Simulation summary

At the HSE06 level, Ba2LaTaO6 (R-3) (-0.75% uniaxial strain along [1-100]) (remark: doubtful) shows a harmonic average of the effective mass of holes over crystal directions of 1.627 m0.
At the r2SCAN+D3(BJ) level, C₇H₅NO₅ (P1̄) ((100) plane strained biaxially by +0.8%) shows a harmonic average of the effective mass of holes over crystal directions of 2.874 m0.
At the PBEsol+D3 level, BaCaCdP₂ (Cmc2₁) (using the BaCaZnP₂ cell parameters) shows a harmonic average of the effective mass of holes over crystal directions of 0.303 m0.
According to r²SCAN, NaAlSiS₄ (I4̄) (remark: doubtful) has a harmonic average of the effective mass of holes over crystal directions of 1.728 m0.
At the rVV10 level, SnGeSeTe (R3m) shows a harmonic average of the effective mass of holes over crystal directions of 0.296 m0, a Hill-averaged shear modulus G_H of 16.01 GPa, a polycrystalline Young's modulus (Hill) of 41.61 GPa, a c11 of 76.24 GPa and a c12 of 21.93 GPa.
According to r²SCAN, Zn6Te5S (I222) (remark: doubtful) has a harmonic average of the effective mass of holes over crystal directions of 0.403 m0.
At the LDA+SOC level, CS₂ (P4₂/mnm) (remark: doubtful) shows a harmonic average of the effective mass of holes over crystal directions of 1.127 m0.
At the rev-vdW-DF2 level, AsO₂ (C2/m) (remark: doubtful) shows a harmonic average of the effective mass of holes over crystal directions of 0.969 m0.
According to mTASK, Ba₂Ga₂O₅ (Ima2) (using the Ba₂In₂O₅ cell parameters) (remark: doubtful) has a harmonic average of the effective mass of holes over crystal directions of 3.075 m0.
At the PBEsol+U level, V₂MoO₈ (Cmm2) (under uniaxial strain of -0.75% in the [100] direction) shows a harmonic average of the effective mass of holes over crystal directions of 1.964 m0, a strain energy E_s of 0.553 meV/atom and a uniaxial normal stress (compression negative) of -1.789 GPa.
At the mBJ level, CdZnTe2 (Pna21) (-3.6% uniaxial strain along [001]) shows a harmonic average of the effective mass of holes over crystal directions of 0.324 m0.
At the MS2 level, Rb2SrCdSb2 (P-4m2) (remark: doubtful) shows a harmonic average of the effective mass of holes over crystal directions of 0.669 m0.
At the HLE16 level, zircon-type LuVO₄ (I4₁/amd) (under uniaxial strain of -0.5% in the [110] direction) (remark: doubtful) shows a harmonic average of the effective mass of holes over crystal directions of 5.298 m0.
According to PBEsol, Rh2O3(II)-type In₂O₃ ([001]–[010] shear strain: +2.4%) (remark: doubtful) has a harmonic average of the effective mass of holes over crystal directions of 2.272 m0.
According to GLLB-SC, an atomically thin sheet of ordered W₀.₅Mo₀.₅S₁.₅Te₀.₅ (remark: doubtful) has a harmonic average of the effective mass of holes over crystal directions of 3.019 m0.
At the vdW-DF-cx level, PbGe₂Br₆ (C2/m) (remark: doubtful: the cells may differ in a second way, such as a distortion that only some of them made, so their differences needn't come from the stated change) shows a harmonic average of the effective mass of holes over crystal directions of 4.553 m0.
At the optB88-vdW level, C₂₂H₂₄S₂ (P1̄) (remark: doubtful) shows a harmonic average of the effective mass of holes over crystal directions of 4.271 m0.
According to PBEsol+D3(BJ), a sheet of Sb2SeS2 (+3% biaxial strain in its plane) has a harmonic average of the effective mass of holes over crystal directions of 0.742 m0.
At the r²SCAN level, PbZrO₃ (Amm2) ([100]–[010] shear strain: +1.5%) shows a harmonic average of the effective mass of holes over crystal directions of 0.612 m0, a strain energy E_s of 0.745 meV/atom and a τ_shear of 1.084 GPa.
According to rev-vdW-DF2, S (R3̄) (at 1.5 GPa) has a harmonic average of the effective mass of holes over crystal directions of 1.857 m0.
At the PBEsol level, Pb₄SnSe₂Te₃ (R3̄m) (+2.25% equibiaxial strain in (0001), other strain components zero) (remark: doubtful: the gap is so narrow that the bands may be inverted) shows a harmonic average of the effective mass of holes over crystal directions of 0.101 m0.
According to r²SCAN, ordered SrCaMg₀.₅Cd₀.₅P₂ (Cm) has a harmonic average of the effective mass of holes over crystal directions of 0.461 m0.
At the PBEsol level, Mg2Cd5STe6 (Cm) (-2% uniaxial strain along [010]) shows a harmonic average of the effective mass of holes over crystal directions of 0.390 m0, a strain energy E_s of 1.744 meV/atom and a uniaxial normal stress (compression negative) of -0.827 GPa.
According to PBEsol, Al3BP4 (R3m) has a harmonic average of the effective mass of holes over crystal directions of 0.336 m0.
According to PBEsol, SrTlO₆Br (P312) (using the SrTlO₆I cell parameters) (remark: doubtful: two programs disagree under PBEsol) has a harmonic average of the effective mass of holes over crystal directions of 5.474 m0.
According to rev-vdW-DF2, Ga₃Se₂S (P3m1) ((0001) plane strained biaxially by -0.75%) has a harmonic average of the effective mass of holes over crystal directions of 0.270 m0, a strain energy E_s of 1.091 meV/atom and an average in-plane stress (σ_xx + σ_yy)/2 (tensile > 0) of -0.878 GPa.
According to PBEsol, Sr₃AsClBr₂ (P4/mmm) has a harmonic average of the effective mass of holes over crystal directions of 0.356 m0, a Hill-averaged shear modulus G_H of 20.83 GPa, a polycrystalline Young's modulus (Hill) of 51.74 GPa, a c11 of 83.72 GPa and a c12 of 9.61 GPa.
At the PBEsol level, TiO₂ (P4₁2₁2) (remark: doubtful) shows a harmonic average of the effective mass of holes over crystal directions of 1.281 m0. When TiO2 (anatase, I41/amd) is measured, the hole mass is 0.8 m_e (298 K).
At the TPSS level, Al₄CO₄ (Cmc2₁) (remark: doubtful) shows a harmonic average of the effective mass of holes over crystal directions of 5.344 m0.
At the PBEsol level, Li₂UO₄ (Cmmm) shows a harmonic average of the effective mass of holes over crystal directions of 2.582 m0, a Hill-averaged shear modulus G_H of 25.95 GPa, a polycrystalline Young's modulus (Hill) of 66.53 GPa, a Hill-averaged Poisson ratio of 0.282 and a longitudinal sound velocity v_l (polycrystalline) of 3.802 km s⁻¹.
At the MS-B86bl level, CoTeCl (C2/m) shows a harmonic average of the effective mass of holes over crystal directions of 1.761 m0.
At the MS0 level, CaV₂O₆ (C2/m) (under uniaxial strain of -1.5% in the [010] direction, other dimensions fixed) shows a harmonic average of the effective mass of holes over crystal directions of 3.539 m0.